Calculated properties

Q: What does PBE0-D3(BJ)/SMD//B3LYP-D4 with 12 explicit outer waters give for the aqueous equilibrium [Ni(C2H8N2)(H2O)4]²⁺ + C2H8N2 ⇌ [Ni(C2H8N2)2(H2O)2]²⁺ + 2 H2O (ligand, in any protonation state: ethylenediamine) (remark: the same calculation in ωB97M-V/SMD missed its lab check; the method's mean absolute error on like measurements is 2.2 log units; a structure keeps a stray imaginary mode)?
A: The log10 of the binding constant at 25 °C is 10.3.

Task: estimate the r²SCAN-D4/SMD//B3LYP-D4 with 12 explicit outer waters result for the aqueous equilibrium [Ga(H2O)6]³⁺ + C2H3O3⁻ ⇌ [Ga(C2H3O3)(H2O)4]²⁺ + 2 H2O (ligand, in any protonation state: glycolate) (remark: the same calculation in ωB97M-V/SMD missed its lab check; the method's mean absolute error on like measurements is 1.9 log units).
Answer: log10 of the binding constant at 25 °C 8.3

Task: estimate the PBE0-D3(BJ)/SMD//B3LYP-D4 with no outer waters result for aqueous-phase ligand substitution ([Cu(H2O)4]⁺ + C4H13N3 → [Cu(C4H13N3)(H2O)]⁺ + 3 H2O) (ligand, in any protonation state: diethylenetriamine) (remark: the same calculation in ωB97M-V/SMD missed its lab check; the method's mean absolute error on like measurements is 8.8 log units).
Answer: log10 of the binding constant at 25 °C 18.1

Q: What does ωB97M-V/SMD//B3LYP-D4 with 12 explicit outer waters give for the ligand exchange reaction [Fe(H2O)6]³⁺ + H2NSO3⁻ → [Fe(H2NSO3)(H2O)5]²⁺ + H2O in water (ligand, in any protonation state: sulfamate) (remark: this method missed its lab check; the method's mean absolute error on like measurements is 1.8 log units)?
A: The log10 of the binding constant at 25 °C is -0.9 and the standard Gibbs energy of reaction at 25 °C is 5.4 kJ/mol.

Q: What does ωB97M-V/SMD//B3LYP-D4 with no outer waters give for [Pd(H2O)4]²⁺(aq) + NH2OH(aq) ⇌ [Pd(NH2OH)(H2O)3]²⁺(aq) + H2O (ligand, in any protonation state: hydroxylamine) (remark: this method missed its lab check; the method's mean absolute error on like measurements is 8.1 log units)?
A: The log10 of the binding constant at 25 °C is 11.5 and the standard Gibbs energy of reaction at 25 °C is -65.9 kJ/mol.

Task: estimate the r²SCAN-D4/SMD//B3LYP-D4 with 12 explicit outer waters result for the reaction [TiF(H2O)5]³⁺ + F⁻ ⇌ [TiF2(H2O)4]²⁺ + H2O in aqueous solution (remark: the same calculation in ωB97M-V/SMD missed its lab check; the method's mean absolute error on like measurements is 1.9 log units).
Answer: log10 of the binding constant at 25 °C 10.0

Task: estimate the r²SCAN-D4/SMD//B3LYP-D4 with no outer waters result for [Cu(H2O)6]²⁺(aq) + C2H4N4(aq) ⇌ [Cu(C2H4N4)(H2O)5]²⁺(aq) + H2O (ligand, in any protonation state: 3-amino-1,2,4-triazole) (remark: the same calculation in ωB97M-V/SMD missed its lab check; the method's mean absolute error on like measurements is 8.8 log units).
Answer: log10 of the binding constant at 25 °C 5.8

Task: estimate the r²SCAN-D4/SMD//B3LYP-D4 with 12 explicit outer waters result for the aqueous equilibrium [Cu(H2O)6]²⁺ + S2O3²⁻ ⇌ [Cu(S2O3)(H2O)3] + 3 H2O (ligand, in any protonation state: thiosulfate) (remark: the same calculation in ωB97M-V/SMD missed its lab check; the method's mean absolute error on like measurements is 1.9 log units).
Answer: log10 of the binding constant at 25 °C 12.4

Q: What does ωB97M-V/C-PCM//B3LYP-D4 with no outer waters give for the ligand exchange reaction [Au(H2O)4]³⁺ + C5H7O2⁻ → [Au(C5H7O2)(H2O)3]²⁺ + H2O in water (ligand, in any protonation state: acetylacetonate) (remark: the same calculation in ωB97M-V/SMD missed its lab check; a structure keeps a stray imaginary mode)?
A: The log10 of the binding constant at 25 °C is 64.5.

Q: What does PBE0-D3(BJ)/SMD//B3LYP-D4 with 12 explicit outer waters give for ligand exchange in water ([Ag(H2O)4]⁺ + NO3⁻ ⇄ [Ag(NO3)(H2O)3] + H2O) (ligand, in any protonation state: nitrate) (remark: the same calculation in ωB97M-V/SMD missed its lab check; the method's mean absolute error on like measurements is 2.2 log units)?
A: The log10 of the binding constant at 25 °C is -0.2.

Q: What does ωB97M-V/SMD//B3LYP-D4 with no outer waters give for the aqueous equilibrium [Co(H2O)6]²⁺ + Cl⁻ ⇌ [CoCl(H2O)5]⁺ + H2O (remark: this method missed its lab check; the method's mean absolute error on like measurements is 8.1 log units)?
A: The log10 of the binding constant at 25 °C is 7.4 and the standard Gibbs energy of reaction at 25 °C is -42.3 kJ/mol.

Task: estimate the ωB97M-V/SMD//B3LYP-D4 with 12 explicit outer waters plus a DLPNO-CCSD(T) correction found without them result for Au(H2O)2+ + C3H4N2 = Au(C3H4N2)(H2O)+ + H2O (aqueous) (ligand, in any protonation state: imidazole) (remark: the same calculation in ωB97M-V/SMD missed its lab check; the method's mean absolute error on like measurements is 2.3 log units).
Answer: log10 of the binding constant at 25 °C 11.1

Q: What does ωB97M-V/C-PCM//B3LYP-D4 with no outer waters give for the aqueous equilibrium [Zn(H2O)6]²⁺ + C6H4N3⁻ ⇌ [Zn(C6H4N3)(H2O)5]⁺ + H2O (ligand, in any protonation state: benzotriazole) (remark: the same calculation in ωB97M-V/SMD missed its lab check)?
A: The log10 of the binding constant at 25 °C is 8.7.

Q: What does r²SCAN-D4/SMD//B3LYP-D4 with 12 explicit outer waters give for the ligand exchange reaction [Ga(H2O)6]³⁺ + C4H4NO2⁻ → [Ga(C4H5NO2)(OH)(H2O)4]²⁺ + H2O in water (ligand, in any protonation state: succinimidate) (remark: the same calculation in ωB97M-V/SMD missed its lab check; the method's mean absolute error on like measurements is 1.9 log units; a structure keeps a stray imaginary mode)?
A: The log10 of the binding constant at 25 °C is 5.4.

Task: estimate the ωB97M-V/SMD//B3LYP-D4 with 12 explicit outer waters result for the ligand exchange reaction [Ga(H2O)6]³⁺ + C3H6NO2⁻ → [Ga(C3H7NO2)(OH)(H2O)4]²⁺ + H2O in water (ligand, in any protonation state: β-alaninate) (remark: this method missed its lab check; the method's mean absolute error on like measurements is 1.8 log units).
Answer: log10 of the binding constant at 25 °C 8.1 and standard Gibbs energy of reaction at 25 °C -46.0 kJ/mol

Q: What does ωB97M-V/SMD//B3LYP-D4 with 12 explicit outer waters give for the aqueous equilibrium [Fe(H2O)6]³⁺ + CH5N ⇌ [Fe(CH5N)(H2O)5]³⁺ + H2O (ligand, in any protonation state: methylamine) (remark: this method missed its lab check; the method's mean absolute error on like measurements is 1.8 log units)?
A: The log10 of the binding constant at 25 °C is 2.6 and the standard Gibbs energy of reaction at 25 °C is -14.8 kJ/mol.

Task: estimate the PBE0-D3(BJ)/SMD//B3LYP-D4 with no outer waters result for the ligand exchange reaction [In(H2O)6]³⁺ + C2H2N3⁻ → [In(C2H3N3)(OH)(H2O)4]²⁺ + H2O in water (ligand, in any protonation state: 1,2,4-triazole) (remark: the same calculation in ωB97M-V/SMD missed its lab check; the method's mean absolute error on like measurements is 8.8 log units).
Answer: log10 of the binding constant at 25 °C 17.6

Q: What does LC-ωPBE-D3(BJ)/SMD//B3LYP-D4 with no outer waters give for the complexation reaction [VF3(H2O)3] + F⁻ ⇌ [VF4(H2O)2]⁻ + H2O in aqueous solution (remark: the same calculation in ωB97M-V/SMD missed its lab check; the method's mean absolute error on like measurements is 8.8 log units)?
A: The log10 of the binding constant at 25 °C is 12.5.

Task: estimate the LC-ωPBE-D3(BJ)/SMD//B3LYP-D4 with no outer waters result for the aqueous equilibrium [Hf(H2O)8]⁴⁺ + Cl⁻ ⇌ [HfCl(H2O)7]³⁺ + H2O (remark: the same calculation in ωB97M-V/SMD missed its lab check; the method's mean absolute error on like measurements is 8.8 log units).
Answer: log10 of the binding constant at 25 °C 8.6

Task: estimate the LC-ωPBE-D3(BJ)/SMD//B3LYP-D4 with no outer waters result for the aqueous equilibrium [Cu(H2O)4]⁺ + NH2OH ⇌ [Cu(NH2OH)(H2O)3]⁺ + H2O (ligand, in any protonation state: hydroxylamine) (remark: the same calculation in ωB97M-V/SMD missed its lab check; the method's mean absolute error on like measurements is 8.8 log units).
Answer: log10 of the binding constant at 25 °C 5.7

Task: estimate the ωB97M-V/SMD//B3LYP-D4 with 12 explicit outer waters result for the aqueous-phase reaction [Zn(NH3)5]²⁺ + NH3 → [Zn(NH3)6]²⁺ (remark: this method missed its lab check; the method's mean absolute error on like measurements is 1.8 log units).
Answer: log10 of the binding constant at 25 °C 0.2 and standard Gibbs energy of reaction at 25 °C -1.1 kJ/mol

Task: estimate the r²SCAN-D4/SMD//B3LYP-D4 with no outer waters result for the complexation equilibrium [Zn(H2O)6]²⁺ + C3H2O4²⁻ ⇌ [Zn(C3H2O4)(H2O)4] + 2 H2O in water (ligand, in any protonation state: malonate) (remark: the same calculation in ωB97M-V/SMD missed its lab check; the method's mean absolute error on like measurements is 8.8 log units).
Answer: log10 of the binding constant at 25 °C 13.3

Q: What does DLPNO-CCSD(T)/CBS//B3LYP-D4 plus ωB97M-V/SMD solvation with no outer waters give for the ligand exchange reaction [Au(H2O)4]³⁺ + C3H3N2⁻ → [Au(C3H4N2)(OH)(H2O)2]²⁺ + H2O in water (ligand, in any protonation state: imidazole) (remark: the same calculation in ωB97M-V/SMD missed its lab check; the method's mean absolute error on like measurements is 9.5 log units)?
A: The log10 of the binding constant at 25 °C is 57.8.

Task: estimate the ωB97M-V/SMD//B3LYP-D4 with no outer waters result for the aqueous-phase ligand substitution [Mn(H2O)6]²⁺ + C5H7O2⁻ → [Mn(C5H7O2)(H2O)4]⁺ + 2 H2O (ligand, in any protonation state: acetylacetonate) (remark: this method missed its lab check; the method's mean absolute error on like measurements is 8.1 log units).
Answer: log10 of the binding constant at 25 °C 13.4 and standard Gibbs energy of reaction at 25 °C -76.7 kJ/mol

Task: estimate the ωB97M-V/SMD//B3LYP-D4 with 12 explicit outer waters plus a DLPNO-CCSD(T) correction found without them result for the aqueous equilibrium [Cd(H2O)7]²⁺ + C2H7NO ⇌ [Cd(C2H7NO)(H2O)4]²⁺ + 3 H2O (ligand, in any protonation state: ethanolamine) (remark: the same calculation in ωB97M-V/SMD missed its lab check; the method's mean absolute error on like measurements is 2.3 log units).
Answer: log10 of the binding constant at 25 °C 6.0

Q: What does r²SCAN-D4/SMD//B3LYP-D4 with no outer waters give for the aqueous equilibrium [FeF2(H2O)4]⁺ + F⁻ ⇌ [FeF3(H2O)3] + H2O (remark: the same calculation in ωB97M-V/SMD missed its lab check; the method's mean absolute error on like measurements is 8.8 log units)?
A: The log10 of the binding constant at 25 °C is 19.3.

Q: What does LC-ωPBE-D3(BJ)/SMD//B3LYP-D4 with no outer waters give for the aqueous equilibrium [Cu(H2O)6]²⁺ + C3H4N2 ⇌ [Cu(C3H4N2)(H2O)4]²⁺ + 2 H2O (ligand, in any protonation state: imidazole) (remark: the same calculation in ωB97M-V/SMD missed its lab check; the method's mean absolute error on like measurements is 8.8 log units)?
A: The log10 of the binding constant at 25 °C is 8.5.

Task: estimate the PBE0-D3(BJ)/SMD//B3LYP-D4 with no outer waters result for the complex formation step NH3 + [Ga(H2O)6]³⁺ ⇌ [Ga(NH3)(H2O)5]³⁺ + H2O in aqueous medium (remark: the same calculation in ωB97M-V/SMD missed its lab check; the method's mean absolute error on like measurements is 8.8 log units).
Answer: log10 of the binding constant at 25 °C 8.5

Q: What does PBE0-D3(BJ)/SMD//B3LYP-D4 with no outer waters give for the complexation equilibrium [Pt(H2O)4]²⁺ + C3H2O4²⁻ ⇌ [Pt(C3H2O4)(H2O)2] + 2 H2O in water (ligand, in any protonation state: malonate) (remark: the same calculation in ωB97M-V/SMD missed its lab check; the method's mean absolute error on like measurements is 8.8 log units; a structure keeps a stray imaginary mode)?
A: The log10 of the binding constant at 25 °C is 27.4.

Task: estimate the r²SCAN-D4/SMD//B3LYP-D4 with 12 explicit outer waters result for [PdCl(H2O)3]⁺ + Cl⁻ ⇌ [PdCl2(H2O)2] + H2O in water (remark: the same calculation in ωB97M-V/SMD missed its lab check; the method's mean absolute error on like measurements is 1.9 log units).
Answer: log10 of the binding constant at 25 °C 3.4

Task: estimate the r²SCAN-D4/SMD//B3LYP-D4 with no outer waters result for the aqueous equilibrium [Co(H2O)6]²⁺ + C2H4N4 ⇌ [Co(C2H4N4)(H2O)5]²⁺ + H2O (ligand, in any protonation state: 3-amino-1,2,4-triazole) (remark: the same calculation in ωB97M-V/SMD missed its lab check; the method's mean absolute error on like measurements is 8.8 log units).
Answer: log10 of the binding constant at 25 °C 3.0

Q: What does PBE0-D3(BJ)/SMD//B3LYP-D4 with 12 explicit outer waters give for the reaction [Cu(C2H8N2)(H2O)3]²⁺ + C2H8N2 ⇌ [Cu(C2H8N2)2(H2O)]²⁺ + 2 H2O in aqueous solution (ligand, in any protonation state: ethylenediamine) (remark: the same calculation in ωB97M-V/SMD missed its lab check; the method's mean absolute error on like measurements is 2.2 log units; a structure keeps a stray imaginary mode)?
A: The log10 of the binding constant at 25 °C is 11.9.